DFT results

Fe₂Ni₃Au intermetallic (P4/mmm) by DFT (LDA) -> magnetic moment per atom 1.16 μB/atom
VPd₅ intermetallic (Cmmm) by LAK -> magnetic moment per atom 0.25 μB/atom
RuCoAl intermetallic (Cmcm), -1.6% biaxial strain in the (001) plane by DFT-PBEsol -> magnetic moment per atom 0.60 μB/atom
NiC2N2SeS (Cm), +3% uniaxial strain along [010] by hybrid DFT (HSE06) -> magnetic moment per atom 0.29 μB/atom
PbMoF6 (R-3) by hybrid DFT (HSE06) -> magnetic moment per atom 0.25 μB/atom
CoNiCu₄ intermetallic (P4/mmm) by DFT-PBEsol -> magnetic moment per atom 0.27 μB/atom
FePb3SeTe3 (R3m) by r²SCAN+rVV10 (remark: not the ground state) -> magnetic moment per atom 0.50 μB/atom
strontium bismuth molybdenum hydride Sr₄BiMoH₄ (Cmmm) by optB86b-vdW+SOC -> magnetic moment per atom 0.48 μB/atom